Simulation summary

[HSE06] 4H-SiC in P6_3mc, Nb incorporated on the Si sublattice, quasi-cubic Si site, spin moment 0 μB in charge state +1 and 1 μB in charge state 0 (remark: such energies were too low in their lab check): vertical emission energy if radiative (electron capture at charge +1) = 0.70 eV, vertical photoionization energy (electron release from charge 0) = 1.42 eV, vertical emission energy if radiative (hole capture at charge 0) = 1.72 eV, vertical photoionization energy (hole release from charge +1) = 2.44 eV
[DD-r2SCAN] beta-Ga2O3 in C2/m, Mg incorporated on the Ga sublattice, at the Ga site with 6 O neighbors (average distance 2.00 Å), spin moment 2 μB in the +1 charge state and 1 μB in the 0 charge state, with the 0 charge state in a metastable structure (remark: such values missed their lab check): vertical emission energy if radiative (electron capture at charge +1) = 3.11 eV
[DD-r2SCAN] monoclinic HfO2 in P21/c, interstitial Mo, net spin 1 μB at charge +3 and 2 μB at charge +2, in a metastable form at charge +3 (remark: such values missed their lab check): vertical emission energy if radiative (electron capture at charge +3) = 2.66 eV, vertical photoionization energy (electron release from charge +2) = 4.63 eV
[HSE06] alpha-quartz SiO2, vacancy on the Si sublattice, spin magnetic moments of 1 and 0 μB in charge states -3 and -4, respectively, metastable in charge state -4 (remark: an unsure charge correction; such energies were too low in their lab check): vertical emission energy if radiative (electron capture at charge -3) = 0.33 eV, vertical photoionization energy (electron release from charge -4) = 3.45 eV, vertical emission energy if radiative (hole capture at charge -4) = 4.37 eV, vertical photoionization energy (hole release from charge -3) = 7.49 eV